Simulation summary

With PET-OMat-S (machine-learned potential), we obtain for V_Ba⁰ (next to 2 Au and 1 Rh) in monoclinic Ba₈RhAu₂Cu in P2/m (24-site supercell, all Δμ = 0 relative to the elemental phases) a formation energy of 1.72 eV.
Calculations on a neutral Ba vacancy in BaSrTiSe4 in P21/m (28-atom cell, from the pure elements) with r2SCAN yield a formation energy of 7.40 eV.
Calculations on Ge_Rh⁰ in monoclinic CaRhGe₂ in C2/m (32-site supercell, all Δμ = 0 relative to the elemental phases) with PBEsol yield a formation energy of 0.99 eV.
Calculations on V_In⁰ (site 4 of 7) in rhombohedral In₇P₃As₄ in R3m (42-site supercell, all Δμ = 0 relative to the elemental phases) with MACE-MPA-0 (machine-learned potential) yield a formation energy of 2.54 eV.
With HSE06, we obtain for V_Li⁰ in trigonal Li₂UN₂ in P-3m1 (30-site supercell, all Δμ = 0 relative to the elemental phases) (remark: doubtful: it includes the strain energy of another functional's geometry) a formation energy of 0.23 eV.
With r2SCAN, we obtain for V_P⁰ in orthorhombic Ba₅SbP₂ in Fmmm (32-site supercell, all Δμ = 0 relative to the elemental phases) a formation energy of 3.62 eV.
Calculations on V_Se⁰ (next to 1 Pd and 2 Pt) in a sheet of Pt₃PdSe₈ (48-site supercell, all Δμ = 0 relative to the elemental phases) with PBEsol yield a formation energy of 1.82 eV.
With PET-MAD-S 1.6 (machine-learned potential), we obtain for Zr_Nb⁰ in trigonal Zr₃NbAl₂C₂ in P3m1 (32-site supercell, all Δμ = 0 relative to the elemental phases) a formation energy of -0.53 eV.